Calculated properties

compound; symmetry; theory; remark; mixing energy relative to YSc2In2N5 and YSc2Al2N5 in the Cm structure [meV atom⁻¹]
InAlSc2YN5; Cm; r2SCAN+D3(BJ); doubtful: it includes the strain energy of another functional's geometry; 19.84